Within HSE06 on r2SCAN geometries, an O atom (bonded to 3 In and 1 Zn; 3.84 Å from the defect) at an O vacancy holding one H (charge +1; as H on metal; the missing O was bonded to 2 In, 1 Ga and 1 Zn; nearest metals In at 2.0 Å, In at 2.1 Å, Ga at 2.7 Å, Zn at 2.9 Å and Zn at 3.0 Å) in amorphous oxide with a metal composition of In:Ga:Zn = 3:2:1 (remark: such values missed their lab check; a learned potential made the glass) is found to have a ¹⁷O NMR quadrupolar coupling parameter C_Q of 5.56 MHz.

Within PBEsol, Zn diffusion along the Σ5 (310)[001] symmetric tilt grain boundary in fcc Rh (remark: the same calculation in r2SCAN missed its lab check; may depend on the cell's width) is found to have an activation energy Q for diffusion parallel to [1-30], incl. any defect formation of 1.52 eV, a change in diffusion activation energy from bulk to boundary (direction of lowest activation energy) of -2.29 eV and a difference between grain-boundary and bulk activation energies plus segregation energy (lowest-barrier direction) of -2.49 eV.